Calculated properties

r2SCAN meta-GGA predicts that hexagonal NdRe2(10-11) surface in P63/mmc, #194 (top layer half a plane of Re, then NdRe) has a shift of the outer Re atoms toward the vacuum, relative to the slab midplane of -0.30 Å.
r²SCAN+U predicts that the (010) surface of FeB2O4 in P-1 (ending in O over B, from the bulk band edges) has a CBM depth below vacuum of 3.00 eV.
r²SCAN with HSE06 band edges gives an interstitial Li atom in antifluorite dicalcium germanide (in the growth limit that most favours this defect) an energy of formation for net charge +1 with the electron chemical potential at the VBM of -0.83 eV and an energy of formation for net charge 0 with the electron chemical potential at the VBM of 0.17 eV.
HSE06 hybrid DFT gives substitutional F on the Te site in orthorhombic PtSnTe in Pca21, #29 (remark: further charges may be stable) a (+/0) CTL above the VBM of 0.17 eV and a (+/0) CTL below the CBM of 0.00 eV.
HSE06 hybrid DFT predicts that a native Mg interstitial in monoclinic Bi6MgO8(SO4)2 in C2, #5 (remark: further charges may be stable) has a (2+/0) CTL above the VBM of 2.96 eV and a (2+/0) CTL below the CBM of 1.34 eV.
r²SCAN with HSE06 band edges predicts that a native Li interstitial in hexagonal LiMg4Os2H13 in P63/mmc, #194 (chemical potential limit: equilibrium with host decomposition phases) (remark: further charges may be stable) has an energy of formation for net charge +1 with the electron chemical potential at the VBM of -2.73 eV and an energy of formation for net charge 0 with the electron chemical potential at the VBM of 1.38 eV.
r2SCAN meta-GGA gives a neutral Al vacancy in L12 LuAl3 (aluminum chemical potential at its upper limit) a formation energy before geometry optimization of 1.56 eV.
r²SCAN+U predicts that rhombohedral GaCr(BO3)2(11-20) surface in R-3, #148 (top layer O, then 2 O, from the bulk band edges) has a VBM depth below vacuum of 7.55 eV.